DFT results

Compound  Space group  Functional  Electron occupation of the 3d subshell per nickel atom  EF-referenced center of mass of the occupied Ni 3d partial DOS [eV]  Electron occupation of the 5d subshell per iridium atom  EF-referenced center of mass of the occupied Ir 5d partial DOS [eV]  Electron occupation of the 5s subshell per tin atom  EF-referenced center of mass of the occupied Sn 5s partial DOS [eV]
NiIr2Sn4  R-3m  DFT-r2SCAN  8.9  -1.82  8.2  -2.76  1.4  -7.67